{"formula": "Cu₂CdGeTe₂S₂", "sg": "Fmm2, #42", "xc": "r²SCAN+SOC", "remark": "The undoped crystal's own electrons and holes change the coefficient by 10 μV/K or more up to 10¹⁸ per cm³ at 300 K, up to 10¹⁹ at 600 K and up to 10²⁰ at 900 K, and the second set's often at heavier doping and lower temperature too. Those values, of which some even have their sign reversed, hang on the gap, and on giving electrons and holes the same relaxation time. r2SCAN usually makes a gap too narrow. HSE06 gives these bands a gap of 0.72 eV", "intrinsic electrical conductivity divided by the relaxation time at room temperature [×10¹⁸ per Ω m s]": 0.024, "intrinsic electrical conductivity divided by the relaxation time at 600 K [×10¹⁸ per Ω m s]": 0.57, "intrinsic electrical conductivity divided by the relaxation time at 900 K [×10¹⁸ per Ω m s]": 2.2}
{"formula": "BaCdPF", "sg": "P4/nmm, #129", "xc": "HSE06+SOC", "intrinsic electrical conductivity divided by the relaxation time at 900 K [×10¹⁸ per Ω m s]": 8.8e-05}
{"formula": "Hf2InC MAX phase", "sg": "P63/mmc", "xc": "r²SCAN+SOC", "remark": "The undoped crystal's own electrons and holes change the coefficient by 10 μV/K or more up to 10²¹ per cm³ at 300 K, up to 10²¹ at 600 K and up to 10²¹ at 900 K, and the second set's often at heavier doping and lower temperature too. Those values hang on the overlap, and on giving electrons and holes the same relaxation time. r2SCAN can close a real gap", "intrinsic a-axis conductivity normalised by the relaxation time τ at room temperature [×10¹⁸ per Ω m s]": 480, "intrinsic a-axis conductivity normalised by the relaxation time τ at 600 K [×10¹⁸ per Ω m s]": 480, "intrinsic a-axis conductivity normalised by the relaxation time τ at 900 K [×10¹⁸ per Ω m s]": 480, "ratio of c-axis electrical conductivity to relaxation time at room temperature without doping [×10¹⁸ per Ω m s]": 71, "ratio of c-axis electrical conductivity to relaxation time at 600 K without doping [×10¹⁸ per Ω m s]": 72, "ratio of c-axis electrical conductivity to relaxation time at 900 K without doping [×10¹⁸ per Ω m s]": 75}
{"formula": "BiCu₂AlSe₄", "sg": "I4̄2m, #121", "xc": "HSE06+SOC", "intrinsic a-axis conductivity normalised by the relaxation time τ at room temperature [×10¹⁸ per Ω m s]": 0.0030, "intrinsic a-axis conductivity normalised by the relaxation time τ at 600 K [×10¹⁸ per Ω m s]": 0.30, "intrinsic a-axis conductivity normalised by the relaxation time τ at 900 K [×10¹⁸ per Ω m s]": 1.7, "ratio of c-axis electrical conductivity to relaxation time at room temperature without doping [×10¹⁸ per Ω m s]": 0.00073, "ratio of c-axis electrical conductivity to relaxation time at 600 K without doping [×10¹⁸ per Ω m s]": 0.059, "ratio of c-axis electrical conductivity to relaxation time at 900 K without doping [×10¹⁸ per Ω m s]": 0.29}
{"formula": "orthorhombic magnesium tin nitride", "xc": "r²SCAN+SOC", "intrinsic a-axis conductivity normalised by the relaxation time τ at 900 K [×10¹⁸ per Ω m s]": 0.00040, "conductivity-to-relaxation-time ratio (undoped, b direction, 900 K) [×10¹⁸ per Ω m s]": 0.00038, "ratio of c-axis electrical conductivity to relaxation time at 900 K without doping [×10¹⁸ per Ω m s]": 0.00046}
{"formula": "K₄BeP₂", "sg": "R3̄m, #166", "xc": "r²SCAN+SOC", "intrinsic a-axis conductivity normalised by the relaxation time τ at 900 K [×10¹⁸ per Ω m s]": 0.00087, "ratio of c-axis electrical conductivity to relaxation time at 900 K without doping [×10¹⁸ per Ω m s]": 0.00079}
{"formula": "γ-indium monoselenide", "sg": "R3m, #160", "xc": "r²SCAN+SOC", "remark": "The undoped crystal's own electrons and holes change the coefficient by 10 μV/K or more up to 10¹⁸ per cm³ at 900 K, and the second set's often at heavier doping and lower temperature too. Those values hang on the gap, and on giving electrons and holes the same relaxation time. r2SCAN usually makes a gap too narrow. HSE06 gives these bands a gap of 1.13 eV", "intrinsic electrical conductivity divided by the relaxation time at 600 K [×10¹⁸ per Ω m s]": 0.0012, "intrinsic electrical conductivity divided by the relaxation time at 900 K [×10¹⁸ per Ω m s]": 0.029}
{"formula": "Ca₄Sb₂Te", "sg": "I4̄2d, #122", "xc": "r²SCAN+SOC", "intrinsic a-axis conductivity normalised by the relaxation time τ at 900 K [×10¹⁸ per Ω m s]": 0.0021, "ratio of c-axis electrical conductivity to relaxation time at 900 K without doping [×10¹⁸ per Ω m s]": 0.0019}
{"formula": "tin monoxide", "sg": "Cmce, #64", "xc": "r²SCAN+SOC", "intrinsic electrical conductivity divided by the relaxation time at 900 K [×10¹⁸ per Ω m s]": 0.00047}
{"formula": "Nb₂NiSe₂S₄", "sg": "C2/m, #12", "xc": "r²SCAN+SOC", "remark": "The undoped crystal's own electrons and holes change the coefficient by 10 μV/K or more up to 10²¹ per cm³ at 300 K, up to 10²¹ at 600 K and up to 10²¹ at 900 K, and the second set's often at heavier doping and lower temperature too. Those values, of which some even have their sign reversed, hang on the overlap, and on giving electrons and holes the same relaxation time. r2SCAN can close a real gap. HSE06 gives these bands no gap", "intrinsic electrical conductivity divided by the relaxation time at room temperature [×10¹⁸ per Ω m s]": 95, "intrinsic electrical conductivity divided by the relaxation time at 600 K [×10¹⁸ per Ω m s]": 91, "intrinsic electrical conductivity divided by the relaxation time at 900 K [×10¹⁸ per Ω m s]": 89}
{"formula": "CaRhIn₄", "sg": "Pmma, #51", "xc": "HSE06+SOC", "intrinsic electrical conductivity divided by the relaxation time at room temperature [×10¹⁸ per Ω m s]": 300, "intrinsic electrical conductivity divided by the relaxation time at 600 K [×10¹⁸ per Ω m s]": 300, "intrinsic electrical conductivity divided by the relaxation time at 900 K [×10¹⁸ per Ω m s]": 300}
{"formula": "Si₂Te", "sg": "Cmcm, #63", "xc": "HSE06+SOC", "ratio of c-axis electrical conductivity to relaxation time at room temperature without doping [×10¹⁸ per Ω m s]": 0.37, "ratio of c-axis electrical conductivity to relaxation time at 600 K without doping [×10¹⁸ per Ω m s]": 1.3, "ratio of c-axis electrical conductivity to relaxation time at 900 K without doping [×10¹⁸ per Ω m s]": 2.7}